formula, space group, system, method, remark, result
InGa₃TeSe₃, "P3m1, trigonal", (0001) plane strained biaxially by +1%, PBE+D3(BJ), -, E_strain 1.391 meV atom⁻¹; half-trace of the in-plane stress tensor (compression negative) 0.870 GPa
CaZrO₃ (calcium zirconate), "P3m1, trigonal", (0001) plane strained biaxially by +2%, rigid-ion Morse (force field), -, E_strain 10.70 meV atom⁻¹; half-trace of the in-plane stress tensor (compression negative) 6.360 GPa
TiSiO₄ (titanium orthosilicate), "P6₃mc, hexagonal", (0001) plane strained biaxially by +1%, PBE, -, E_strain 1.881 meV atom⁻¹; half-trace of the in-plane stress tensor (compression negative) 1.444 GPa
ZrMoS4, P-6m2, -0.8% biaxial strain in the (0001) plane, PBE+D3(BJ), -, E_strain 1.756 meV atom⁻¹; half-trace of the in-plane stress tensor (compression negative) -1.859 GPa
MgCd3S4, Amm2, -3% uniaxial strain along [001], LDA, -, E_strain 1.699 meV atom⁻¹; σ_uniaxial (tensile > 0) -0.736 GPa
WMoS₂Se₂, "P3m1, trigonal", (0001) plane strained biaxially by -2.4%, rev-vdW-DF2, -, E_strain 18.06 meV atom⁻¹; half-trace of the in-plane stress tensor (compression negative) -6.468 GPa
W₂MoS₃Se₃, -, "two-dimensional (2D) nanosheet, +1% in-plane biaxial strain", Stillinger-Weber (force field), -, E_strain 2.608 meV atom⁻¹; mean in-plane 2D stress (positive = tensile) 1.375 N/m
cubic perovskite cesium tin iodide, -, (111) plane strained biaxially by -0.8%, PET-MAD-S 1.6 (machine-learned potential), -, E_strain 0.401 meV atom⁻¹; half-trace of the in-plane stress tensor (compression negative) -0.168 GPa
LaYAl₂O₆, "I4̄2m, tetragonal", (001) plane strained biaxially by +0.8%, PET-OMat-S (machine-learned potential), -, E_strain 1.305 meV atom⁻¹; half-trace of the in-plane stress tensor (compression negative) 2.401 GPa
Y₄Bi₃Sb, "Pm3̄m, cubic", +4.5% shear deformation between [110] and [001], MACE-MPA-0 (machine-learned potential), -, E_strain 4.316 meV atom⁻¹; shearing stress 0.967 GPa
CuInTe₂ (copper indium telluride), "C2/m, monoclinic", (100) plane strained biaxially by -1%, MACE-MPA-0 (machine-learned potential), -, E_strain -0.381 meV atom⁻¹; half-trace of the in-plane stress tensor (compression negative) -0.193 GPa
δ-AuSn, P63/mmc, +1% biaxial strain in the (10-10) plane, r²SCAN, doubtful, E_strain 0.732 meV atom⁻¹
hexagonal gallium nitride, -, "ε_[11̄00] = +2%, uniaxial", PET-MAD-S 1.6 (machine-learned potential), -, E_strain 4.056 meV atom⁻¹; σ_uniaxial (tensile > 0) 5.777 GPa
In2GaAlN4, P3m1, -2.4% uniaxial strain along [0001], GFN1-xTB (tight binding), -, E_strain 3.536 meV atom⁻¹; σ_uniaxial (tensile > 0) -3.112 GPa
Mg₁₀GeBi, "C2, monoclinic", (001) plane strained biaxially by +2.4%, PBE, doubtful, E_strain 4.092 meV atom⁻¹
TiPdSi2, Pmc21, -3.6% uniaxial strain along [001], SevenNet-l3i5 (machine-learned potential), doubtful: it relaxed to a cell whose proportions differ from the given one's by over 8%, E_strain 4.086 meV atom⁻¹; σ_uniaxial (tensile > 0) -2.237 GPa
CdZn₃S₄, "P3m1, trigonal", "uniaxial [0001] strain of +2.4%, laterally clamped", PBE, -, E_strain 4.809 meV atom⁻¹; σ_uniaxial (tensile > 0) 2.912 GPa
GeSi₃O₈, "C2/m, monoclinic", (100) plane strained biaxially by -0.5%, SevenNet-0+D3(BJ) (machine-learned potential), -, E_strain 0.632 meV atom⁻¹; half-trace of the in-plane stress tensor (compression negative) -2.431 GPa
WMo₃O₁₂, -, "two-dimensional (2D) nanosheet, +0.5% in-plane uniaxial strain perpendicular to the shortest lattice vector", PBEsol, -, E_strain 0.119 meV atom⁻¹; uniaxial membrane stress (negative in compression) 0.926 N/m
zinc-blende GaAs, F-43m, -1% biaxial strain in the (110) plane, PBE, doubtful: it includes the strain energy of another functional's geometry, E_strain 8.387 meV atom⁻¹
Ga2NP, P3m1, "-3.6% biaxial strain in the (0001) plane, other dimensions held", PET-OMAD-S (machine-learned potential), -, E_strain 32.34 meV atom⁻¹; half-trace of the in-plane stress tensor (compression negative) -10.04 GPa
SnSi₄, "R3m, rhombohedral", (0001) plane strained biaxially by +0.75%, PBEsol, -, E_strain 1.249 meV atom⁻¹; half-trace of the in-plane stress tensor (compression negative) 1.196 GPa
KCoNiIn₉, "P6̄m2, hexagonal", (101̄0) plane strained biaxially by -2.4%, PBEsol, -, E_strain 8.872 meV atom⁻¹; half-trace of the in-plane stress tensor (compression negative) -2.451 GPa
α-quartz SiO2, P3221, "+2.25% uniaxial strain along [0001], other dimensions held", PBEsol, -, E_strain 1.427 meV atom⁻¹; σ_uniaxial (tensile > 0) 1.912 GPa